Formula & Symmetry & Case & Theory & Density of states within about 0.4 eV of the Fermi level [states/eV per atom] \\
\hline
monoclinic AuInBi & C2/m, monoclinic & arsenic dopant on a bismuth site (As_Bi), site fraction 1/8 & r2SCAN+SOC & 0.373 \\
orthorhombic Ti₄Ir₂₇Rh & Cmmm, orthorhombic & - & OFR2 & 0.761 \\
tetragonal Zr₄GaSi & I422, tetragonal & - & DFT-HSE06 & 0.624 \\
La9InAl2 & P4/mmm & Y substituting for La (site 3 of 4), 1 in 18 & SCAN+rVV10 & 1.105 \\
monoclinic YCu₄Ga₈ & C2/m, monoclinic & neutral carbon interstitial defect (Cᵢ), 26 atoms/cell & DFT (LDA) & 0.278 \\
orthorhombic HfTiNb₆ & Cmmm, orthorhombic & - & DFT-r2SCAN & 1.472 \\
cubic Cu₃SbSe₄ & P4̄3m, cubic & neutral antimony vacancy (V_Sb), 32 atoms/cell & HSEsol & 0.434 \\
trigonal LaPdTl & P31m, trigonal & lead dopant on a thallium site (Pb_Tl), site fraction 1/9 & DFT-r2SCAN & 0.595 \\